First-principles data

Crystal  Symmetry  System  Theory  Remark  Result
GaN  P63mc  interstitial O at the threading edge (a-type) dislocation, Burgers vector 1/3⟨11-20⟩, line along [0001], glide plane (1-100), core structure: 8 ring, one defect per 10.4 Å of line  dielectric-dependent r²SCAN hybrid on r²SCAN geometries  the same calculation in r2SCAN missed its lab check in Si; the clean core has a lower form, which was corrected for; the core shifts or is rebuilt, so it depends on the defects' spacing  binding energy to the dislocation (positive if they attract, charge 0) 4.70 eV
InP  F-43m  P vacancy at the P core of the Lomer edge dislocation, Burgers vector 1/2⟨110⟩, line along ⟨110⟩, glide plane (001), core structure: 5/7 ring, one defect per 16.7 Å of line  r²SCAN  this method missed its lab check in Si; includes the potential of a charged line, which depends on the cell; the crystal between the cell's cores is strongly sheared  binding energy to the dislocation (positive if they attract, Fermi level 0.37 eV above the valence band) 1.22 eV; binding energy to the dislocation (positive if they attract, Fermi level 0.61 eV above the valence band) 1.22 eV
Si (elemental silicon)  Fd-3m  Zr dopant on the Si lattice site at the Shockley partial with 90° between its line and Burgers vector, Burgers vector 1/6⟨112⟩, line along ⟨110⟩, glide plane (111), core structure: glide set, with the single-period reconstruction, one defect per 15.4 Å of line  dielectric-dependent r²SCAN hybrid on r²SCAN geometries  the same calculation in r2SCAN missed its lab check  binding energy to the dislocation (positive if they attract, charge 0) 1.99 eV
GaSb (gallium(III) antimonide)  F-43m  carbon on the antimony sublattice at the Sb-core 90° Shockley partial dislocation, Burgers vector 1/6⟨112⟩, line along ⟨110⟩, glide plane (111), core structure: glide set, with the double-period reconstruction, one defect per 17.3 Å of line  r²SCAN  this method missed its lab check in Si; includes the potential of a charged line, which depends on the cell  binding energy to the dislocation (positive if they attract, Fermi level 0.07 eV above the valence band) 0.93 eV; binding energy to the dislocation (positive if they attract, Fermi level 0.35 eV above the valence band) 0.93 eV
Ta (elemental tantalum)  Im-3m  S_i at the pure screw dislocation, b = (1/2)⟨111⟩,, Burgers vector 1/2⟨111⟩, line along ⟨111⟩, one defect per 8.5 Å of line  RPBE on PBEsol geometries  the same calculation in r2SCAN missed its lab check  binding energy to the dislocation (positive if they attract) 0.78 eV
SiC (carborundum)  P63mc  C_i at a pure-edge threading dislocation with b = 1/3⟨11-20⟩, 4H polytype, Burgers vector 1/3⟨11-20⟩, line along [0001], glide plane (1-100), lowest core structure found, one defect per 10.1 Å of line  r²SCAN  this method missed its lab check in Si; may not be converged with the cell's size; a better reconstructed core would probably bind less; may include the metastable core's own relaxation  binding energy to the dislocation (positive if they attract, Fermi level 0.69 eV above the valence band) 8.01 eV; binding energy to the dislocation (positive if they attract, Fermi level 1.38 eV above the valence band) 8.37 eV
GaAs (gallium monoarsenide)  F-43m  Ti_Ga at the Ga core of the Lomer edge dislocation, Burgers vector 1/2⟨110⟩, line along ⟨110⟩, glide plane (001), core structure: 5/7 ring, one defect per 16.0 Å of line  r²SCAN  this method missed its lab check in Si; may be much too strong, as the cell's other dislocations add to the shear; the crystal between the cell's cores is strongly sheared  binding energy to the dislocation (positive if they attract, Fermi level 0.24 eV above the valence band) 0.68 eV; binding energy to the dislocation (positive if they attract, Fermi level 0.37 eV above the valence band) 0.68 eV
Ge (germanium)  Fd-3m  Co_Ge at the perfect screw dislocation, Burgers vector 1/2⟨110⟩, line along ⟨110⟩, core structure: glide set, reconstructed with a double period, one defect per 16.1 Å of line  r²SCAN  this method missed its lab check in Si  binding energy to the dislocation (positive if they attract, Fermi level 0.05 eV above the valence band) 0.71 eV; binding energy to the dislocation (positive if they attract, Fermi level 0.15 eV above the valence band) 0.70 eV
C (carbon)  Fd-3m  Al dopant on the C lattice site at the Shockley partial with 30° between its line and Burgers vector, Burgers vector 1/6⟨112⟩, line along ⟨110⟩, glide plane (111), core structure: glide set, with its core atoms paired along the line, one defect per 10.1 Å of line  r²SCAN  this method missed its lab check in Si  binding energy to the dislocation (positive if they attract, Fermi level 0.07 eV above the valence band) 2.75 eV; binding energy to the dislocation (positive if they attract, Fermi level 4.16 eV above the valence band) 2.35 eV
GaP  F-43m  interstitial H at the Ga core of the 30° Shockley partial, Burgers vector 1/6⟨112⟩, line along ⟨110⟩, glide plane (111), core structure: glide set, with its core atoms paired along the line, one defect per 15.4 Å of line  HSE06 on r²SCAN geometries  the same calculation in r2SCAN missed its lab check in Si; includes the potential of a charged line, which depends on the cell  binding energy to the dislocation (positive if they attract, Fermi level 0.71 eV above the valence band) 1.65 eV; binding energy to the dislocation (positive if they attract, Fermi level 1.96 eV above the valence band) 0.33 eV
ZnSe  F-43m  Se vacancy at the Se core of the 30° Shockley partial, Burgers vector 1/6⟨112⟩, line along ⟨110⟩, glide plane (111), lowest core structure found, one defect per 16.0 Å of line  r²SCAN  this method missed its lab check in Si  binding energy to the dislocation (positive if they attract, charge 0) 1.36 eV
ZnS  F-43m  Cu on Zn's site at the Zn core of the 30° Shockley partial, Burgers vector 1/6⟨112⟩, line along ⟨110⟩, glide plane (111), core structure: glide set, unreconstructed, one defect per 15.2 Å of line  r²SCAN  this method missed its lab check in Si; includes the potential of a charged line, which depends on the cell  binding energy to the dislocation (positive if they attract, charge -1) 1.07 eV
Au  Fm-3m  Co on Au's site at the 1/2⟨110⟩ 60° dislocation, Burgers vector 1/2⟨110⟩, line along ⟨110⟩, glide plane (111), one defect per 8.7 Å of line  GGA-PBEsol  the same calculation in r2SCAN missed its lab check in other metals  binding energy to the dislocation (positive if they attract) 0.10 eV
Zr (zirconium)  P63/mmc  Fe_Zr at the prismatic ⟨a⟩ edge dislocation, Burgers vector 1/3⟨11-20⟩, line along [0001], glide plane (1-100), one defect per 10.2 Å of line  GGA-PBEsol  the same calculation in r2SCAN missed its lab check in other metals  binding energy to the dislocation (positive if they attract) 1.24 eV
AlN  P63mc  C on Al's site at the threading mixed (a+c) dislocation, Burgers vector 1/3⟨11-23⟩, line along [0001], glide plane (1-100), lowest core structure found, one defect per 10.0 Å of line  r²SCAN  this method missed its lab check in Si; may not be converged with the cell's size  binding energy to the dislocation (positive if they attract, Fermi level 0.9 eV above the valence band) 4.46 eV; binding energy to the dislocation (positive if they attract, Fermi level 3.58 eV above the valence band) 5.25 eV
W (wolfram)  Im-3m  W-site Pt at an edge dislocation with b ∥ ⟨100⟩, Burgers vector ⟨100⟩, line along ⟨011⟩, glide plane (011), one defect per 8.9 Å of line  r²SCAN on PBEsol geometries  this method missed its lab check  binding energy to the dislocation (positive if they attract) 2.03 eV
Pt (platinum)  Fm-3m  interstitial F at the 60° dislocation with Burgers vector b = 1/2⟨110⟩, Burgers vector 1/2⟨110⟩, line along ⟨110⟩, glide plane (111), one defect per 8.3 Å of line  RPBE on PBEsol geometries  the same calculation in r2SCAN missed its lab check in other metals  binding energy to the dislocation (positive if they attract) 2.57 eV
AlAs  F-43m  Mn on Al's site at the Al core of the 90° Shockley partial, Burgers vector 1/6⟨112⟩, line along ⟨110⟩, glide plane (111), core structure: glide set, with the double-period reconstruction, one defect per 16.1 Å of line  dielectric-dependent r²SCAN hybrid on r²SCAN geometries  the same calculation in r2SCAN missed its lab check in Si; includes the potential of a charged line, which depends on the cell  binding energy to the dislocation (positive if they attract, Fermi level at mid-gap, charge +1 at the core and -1 in the bulk) 0.73 eV
AlSb (aluminium antimonide)  F-43m  Te_Sb at the Al core of the 30° Shockley partial dislocation, Burgers vector 1/6⟨112⟩, line along ⟨110⟩, glide plane (111), core structure: glide set, with its core atoms paired along the line, one defect per 17.5 Å of line  dielectric-dependent r²SCAN hybrid on r²SCAN geometries  the same calculation in r2SCAN missed its lab check in Si; includes the potential of a charged line, which depends on the cell  binding energy to the dislocation (positive if they attract, charge +1) 0.35 eV